Simulation summary

| compound | symmetry | system | theory | remark | result | expt. |
|---|---|---|---|---|---|---|
| LuNi₅ | P6/mmm, #191 | +3.38% [0001]/[11-20] shear strain | DFT-PBE | - | theoretical band gap 0.00 eV | - |
| cubic Rb₂AgSbCl₆ | - | keeping the Cs₂AgSbCl₆ lattice | HSE06@PBE | - | theoretical band gap 2.19 eV | - |
| Sn2SeTe3 | - | sheet | DFT-r2SCAN | doubtful: it includes the strain energy of another functional's geometry | energy of formation -0.11 eV per atom | - |
| B2 MoW | Pm-3m, #221 | - | PET-OMat-S (machine-learned potential) | - | longitudinal speed of sound in a polycrystal 5.568 km/s; transverse speed of sound in a polycrystal 3.032 km/s; elastic Debye temperature 399.8 K | - |
| AlB₅P₆ | P-62m, #189 | - | rVV10 | - | density 2.057 g/cm³; mean distance to the nearest neighbour 1.906 Å; lattice constant a 5.797 Å; lattice constant c 7.401 Å; mean distance from the P site to its first shell of neighbours 1.888 Å | - |
| bismuth scandate | R3c, #161 | - | DFT-PBEsol | - | mean electron mass 0.73 electron masses | - |
| MgZnO₂ | Fmm2, #42 | - | HSE06@PBE | - | theoretical band gap 3.58 eV | Mg0.5Zn0.5O (alloy): band gap = 4.5 eV (film, metastable solid solution) |
| nickel monoaluminide | R-3m, #166 | keeping the NiPt lattice | DFT-PBE | - | mean distance to the nearest neighbour 2.503 Å; mean distance from the Al site to its 12 nearest neighbours 2.734 Å | - |